First-principles data

Crystal & Space group & Case & Functional & Remark & Result \\
\hline
double perovskite MoNiBa2O6 & - & O vacancy migration, ion charge: -2, path: the easiest & HSE06 on a learned potential's paths & - & migration barrier 1.26 eV \\
Al7S10(11-20) surface & R32, #155 & outermost layer S, subsurface 2 S, from the bulk band edges & r²SCAN & - & ionization energy 6.25 eV \\
FeSi-type ZrSb(110) surface & - & outermost layer Sb, subsurface ZrSb & r²SCAN & - & directionally averaged tensile surface stress 1.9 N/m \\
ZnCo2Y6(100) surface & Immm, #71 & outermost layer Y, subsurface Y and Y2Co2Zn & r²SCAN & - & on-site magnetic moment μ of the outermost Co atoms 0.93 Bohr magnetons \\
Pd2Zr4O(100) surface & Fd-3m, #227 & outermost layer a half-occupied layer of Zr, subsurface Zr & r²SCAN & - & average surface formation energy 1.97 J/m^2; average of the principal surface stresses (mean of both faces, tension positive) 1.2 N/m \\
ordered W0.5Mo0.5SeS & P-6m2, #187 & Se-site F (FSe), defect formation energy minimized over growth conditions & r2SCAN+rVV10 with HSE06 band edges & - & formation energy (charge +1, Fermi level at VBM) 0.53 eV; formation energy (charge 0, Fermi level at VBM) 1.41 eV; formation energy (charge -1, Fermi level at VBM) 3.20 eV \\
olivine-type Mg2SiS4 & - & Sm dopant on a Mg site, 4c site (0.23, 0.25, 0.49), most favorable growth conditions for this defect & r2SCAN with HSE06 band edges & - & formation energy (charge +1, Fermi level at VBM) -1.39 eV; formation energy (charge 0, Fermi level at VBM) 1.71 eV; formation energy (charge -1, Fermi level at VBM) 5.28 eV; formation energy (charge -2, Fermi level at VBM) 9.76 eV; formation energy (charge -3, Fermi level at VBM) 13.71 eV \\
InVTi2(100) surface & P4/mmm, #123 & outermost layer VIn, subsurface 2 Ti and, on the other side, outermost layer 2 Ti, subsurface VIn & r²SCAN & - & average surface formation energy 1.82 J/m^2; average of the principal surface stresses (mean of both faces, tension positive) 1.4 N/m \\
Sc2La2BaO7 & P4_2/mnm, #136 & La antisite on the Sc site (LaSc) & r2SCAN with HSE06 band edges & - & spectral width of the emission at T = 300 K (e⁻ capture, initial q = +1) 0.67 eV \\
PNF2 & Cmc2_1, #36 & interstitial H atom (H_i), defect formation energy minimized over growth conditions & r2SCAN+rVV10 with HSE06 band edges & - & formation energy (charge +1, Fermi level at VBM) -1.76 eV; formation energy (charge 0, Fermi level at VBM) 2.80 eV; formation energy (charge -1, Fermi level at VBM) 6.32 eV \\
Ba2GeAs2 & P2_1/c, #14 & As-site S (SAs), Wyck. 4e, frac. coords 0.24 0.6 0.66, defect's lowest-energy growth limit & r2SCAN+rVV10 with HSE06 band edges & further charges may be stable & midgap formation energy 1.23 eV \\
ScTeO3F & Pnna, #52 & F vacancy (VF) & r2SCAN with HSE06 band edges & further charges may be stable & charge-state transition level (+/-) referenced to the VBM 3.24 eV; charge-state transition level (+/-) under the CBM 1.35 eV \\